Within HSE06 on r²SCAN geometries, the recoil ejection of SiF from the surface of Cl-terminated Si(100)-(2×1) (initially one Cl per dimer atom) with 5.1 Cl atoms per nm² replaced by F (SiF with 3 Si-Si bonds to the surface given a translational kick straight out along the normal, its Si starting 1.93 Å under the highest atom, in a 1.18 nm² cell at 0 K) (remark: the same calculation in r2SCAN missed its lab check on differences between elements' cohesive energies) is found to have a frozen-atom removal energy (to take neutral SiF far away with every atom frozen) of 6.44 eV.